Calculated properties

compound	space group	system	theory	result
Ti3VO8	Immm	-	r²SCAN	V/N 10 Å³ per atom
trigonal Hf4S4SeTe3	#156	lanthanum-for-hafnium substitution (next to 3 S and 3 Se), substituted fraction x = 1/12	rVV10	substitutional energy -0.5 eV
(101)-oriented tetragonal In2Ir surface	#140	12.8 Å slab	HSE06	D(E) averaged from about 0.2 eV below to about 0.2 eV above E_F 0.378 states/eV per atom
tetragonal GaFe2CrC	#123	neutral missing carbon atom, 30-site supercell	HISS	D(E) averaged from about 0.4 eV below to about 0.4 eV above E_F 0.232 states/eV per atom; spin polarization near E_F 3.43 %; total spin magnetic moment of the cell 50.15 μ_B; maximum site-projected spin moment 2.923 μ_B